[HSE06] La4GeBi2Se in P2/m: calculated E_gap with SO coupling = 0.00 eV
[r2SCAN+U+rVV10 shifted to the HSE06 gap] monoclinic TlCdCoCl5 (thallium cadmium cobalt chloride) in C2/c, no. 15: long-wavelength refractive index = 1.86, electronic part of the relative permittivity (ε_el) = 3.45, real part of the complex refractive index at 589 nm = 1.90, optical birefringence (λ → ∞) = 0.025, birefringence at 589 nm = 0.027, Abbe number = 29
[r2SCAN] tetragonal Sc2MgRh4In intermetallic in P4/mmm, no. 123: real dielectric function ε_1(633 nm) = -6.3, ε″(633 nm) = 14
[r2SCAN] V4SiAs2 in I4/mcm: V_zz at the V nucleus = 2.39 ×10²¹ V/m², vanadium electric field gradient (EFG) asymmetry parameter = 0.24, V quadrupolar coupling constant C_Q (absolute value) = 3.00 MHz, highest nuclear quadrupole resonance frequency of vanadium = 0.639 MHz, V_zz at the Si nucleus = 2.19 ×10²¹ V/m², silicon electric field gradient (EFG) asymmetry parameter = 0.00
[r2SCAN+rVV10] monoclinic metatelluric acid (H2TeO4) in Pc, no. 7: electron effective mass along a direction 6° from [001] = 0.54 m0, electron effective mass along the b axis = 0.59 m0, m_n* at 6° to the bc-plane normal = 0.68 m0
[r2SCAN+rVV10] monoclinic Ba2GeBi2 in P2_1/c, no. 14: heat of formation = -0.86 eV per atom
[r2SCAN] Sc4NiRh in C2/c: n(Sc 3d) per atom summed over filled states = 1.8, occupied Sc 3d band center relative to the Fermi level = -1.75 eV, n(Ni 3d) per atom summed over filled states = 8.8, occupied Ni 3d band center relative to the Fermi level = -2.40 eV, n(Rh 4d) per atom summed over filled states = 8.5, occupied Rh 4d band center relative to the Fermi level = -2.95 eV
[r2SCAN] tetragonal MgTi2Co2 intermetallic in P4/mbm, no. 127: net magnetization = 0.00 μB per atom